YCo2GeC [Cmcm] / r²SCAN / formation enthalpy -0.4 eV atom⁻¹
Zn8Al [I4/mmm, #139] / r²SCAN / formation enthalpy 0.0 eV atom⁻¹
V10Si6B [P-31m, #162] / r²SCAN / formation enthalpy -0.7 eV atom⁻¹
Sc2Co4Ga3 [C2/m, #12] / r²SCAN / formation enthalpy -0.4 eV atom⁻¹
Sc2Mg3Zr3 [Amm2, #38] / r²SCAN / formation enthalpy 0.1 eV atom⁻¹
aubertite (CuAl(SO4)2Cl·14H2O) / r²SCAN+rVV10 / formation enthalpy -1.2 eV atom⁻¹
AcBiCr2O6 [R3, #146] / r²SCAN+U / formation enthalpy -2.5 eV atom⁻¹
Ce2MgSi2 [P4/mbm, #127] / r²SCAN / formation enthalpy -0.7 eV atom⁻¹